Computed values

| Compound | Case | Functional | Remark | Core-level S 2p3/2 binding energy (from the vacuum level of the adsorbate-free surface, calibrated to one measured line) [eV] |
|---|---|---|---|---|
| hydroxylated monoclinic HfO2(-111), with 2.3 terminal OH and 2.3 bridging OH per nm² | S atom (in COS; bonded to C, and to Hf of the surface) of reacted COS (turned into CHO2S (with OH from the slab, on Hf)), coverage 0.76 per nm² | HSE06 ΔSCF on r2SCAN+rVV10 geometries | its lab check passed, but had no case like this; other products may be lower | 167.44 |